First-principles data

r2SCAN+rVV10 gives rhombohedral CsRbGa₂Cl₈ (space group No. 148) a Ga 4p orbital occupancy per atom of 1.5, a Cl 3p orbital occupancy per atom of 5.5 and a Cl 3p-band center vs. VBM (occupied states) of -0.98 eV.
r2SCAN+rVV10 gives monoclinic Na₃LaAc₂S₆ (space group No. 12) a La 5d orbital occupancy per atom of 1.7, a La 4f orbital occupancy per atom of 0.2, a La 4f-band center vs. VBM (occupied states) of -0.62 eV, an Ac 6d orbital occupancy per atom of 1.8, an Ac 5f orbital occupancy per atom of 0.5 and an Ac 5f-band center vs. VBM (occupied states) of -1.79 eV.
r2SCAN gives monoclinic La₃Th₂UN₆ (space group No. 12) a N 2p orbital occupancy per atom of 3.9 and a DOS-weighted average of E − E_F over occupied N 2p states of -3.32 eV.
r2SCAN predicts that cubic BaAlF₆ (space group No. 225) has a Ba 5p orbital occupancy per atom of 5.9, a Ba 5p-band center vs. VBM (occupied states) of -8.48 eV, an Al 3p orbital occupancy per atom of 0.4, an Al 3p-band center vs. VBM (occupied states) of -2.67 eV, a F 2p orbital occupancy per atom of 5.8 and a F 2p-band center vs. VBM (occupied states) of -1.45 eV.
r2SCAN gives trigonal HfPt₃Zn₂ (space group No. 164) a Hf 5d orbital occupancy per atom of 3.1, a DOS-weighted average of E − E_F over occupied Hf 5d states of -3.77 eV, a Pt 5d orbital occupancy per atom of 9.1, a DOS-weighted average of E − E_F over occupied Pt 5d states of -3.75 eV, a Zn 3d orbital occupancy per atom of 10 and a DOS-weighted average of E − E_F over occupied Zn 3d states of -7.58 eV.
r2SCAN+U predicts that triclinic SrAg₂PuCl₈ (space group No. 2) has an Ag 4d orbital occupancy per atom of 9.9, an Ag 4d-band center vs. VBM (occupied states) of -1.74 eV, a Pu 6d orbital occupancy per atom of 2.1, a Pu 5f orbital occupancy per atom of 4.9, a Pu 5f-band center vs. VBM (occupied states) of -2.47 eV and a Cl 3p orbital occupancy per atom of 5.5.
r2SCAN predicts that rhombohedral Sc₂Zr₃Zn₂ (space group No. 160) has a Sc 3d orbital occupancy per atom of 1.9, a DOS-weighted average of E − E_F over occupied Sc 3d states of -1.44 eV, a Zr 4d orbital occupancy per atom of 3.3, a DOS-weighted average of E − E_F over occupied Zr 4d states of -1.60 eV, a Zn 3d orbital occupancy per atom of 9.9 and a DOS-weighted average of E − E_F over occupied Zn 3d states of -7.26 eV.
r2SCAN predicts that orthorhombic PdPtGe₂ (space group No. 31) has a Ge 4p orbital occupancy per atom of 2.6 and a DOS-weighted average of E − E_F over occupied Ge 4p states of -4.33 eV.
r2SCAN+rVV10 gives Tl3U2NpS6 (space group C2/m) a Np 6d orbital occupancy per atom of 2.0, a Np 5f orbital occupancy per atom of 4.2, a Np 5f-band center vs. VBM (occupied states) of -1.21 eV, a S 3p orbital occupancy per atom of 4.5 and a S 3p-band center vs. VBM (occupied states) of -4.00 eV.
r2SCAN gives LaAgGa (space group Pmma) a Ga 4s orbital occupancy per atom of 1.1, a DOS-weighted average of E − E_F over occupied Ga 4s states of -6.49 eV, a Ga 4p orbital occupancy per atom of 2.2 and a DOS-weighted average of E − E_F over occupied Ga 4p states of -2.14 eV.
r2SCAN gives monoclinic KTl₂ReF₈ (space group No. 10) a Re 5d orbital occupancy per atom of 4.0, a Re 5d-band center vs. VBM (occupied states) of -4.99 eV, a F 2p orbital occupancy per atom of 5.6 and a F 2p-band center vs. VBM (occupied states) of -4.53 eV.
r2SCAN gives rhombohedral Y₃Pd₈In (space group No. 160) an Y 4d orbital occupancy per atom of 1.9, a DOS-weighted average of E − E_F over occupied Y 4d states of -2.75 eV, a Pd 4d orbital occupancy per atom of 9.3, a DOS-weighted average of E − E_F over occupied Pd 4d states of -3.08 eV, an In 5s orbital occupancy per atom of 1.3 and a DOS-weighted average of E − E_F over occupied In 5s states of -5.66 eV.